compound & space group & system & theory & maximum host-atom displacement [Å] \\
\hline
ordered Ge₁.₅Si₁.₅N₄ & #166 & neutral lithium at an interstitial site (Liᵢ), 28-atom simulation cell & PBE & 0.262 \\
epsilon-Ti2N & P42/mnm & neutral O interstitial, 24-atom cell & PBE & 0.209 \\
ordered InP₀.₅As₀.₅ & #160 & neutral indium self-interstitial (Inᵢ), 32-atom simulation cell & PBEsol & 0.309 \\
rock-salt ZnO & #225 & neutral oxygen self-interstitial (Oᵢ), 32-atom simulation cell & PBE & 0.703 \\